Nb (Im3̄m, No. 229), under (110)[001] shear, all other stress components relaxed
functional: r²SCAN
remark: not checked against measurements; the structure may change to another form before the highest stress; in r2SCAN an instability sets in before the peak
engineering shear strain γ at the ideal shear strength: 38.5 %

Sb2 Te3 (R3̄m, No. 166), tetradymite structure, shear system (0001)[21̄1̄0], all other stresses relaxed to zero
functional: rev-vdW-DF2
remark: not checked against measurements
engineering shear strain γ at the ideal shear strength: 5.2 %

Hf1 O2 (Pca2₁, No. 29), polar orthorhombic, axes b < c < a, shear on the (001) plane along [010], other stress components relaxed
functional: PBEsol
remark: not checked against measurements; the crystal gives way abruptly
engineering shear strain γ at the ideal shear strength: 10.9 %

Al3 Ir1 (P6₃/mmc, No. 194), Na₃As structure, sheared on the (011̄0) plane in the [21̄1̄0] direction, all other stresses zero
functional: RPBE
remark: not checked against measurements; the crystal gives way abruptly
engineering shear strain γ at the ideal shear strength: 19.2 %